First-principles data

crystal & system & theory & calculated smallest direct gap [eV] \\
\hline
PbSnTe2 & (11-20) film, about 9 Å thick ({110} on the underlying cubic axes), with S for the outermost Te & N12 & 0.957 \\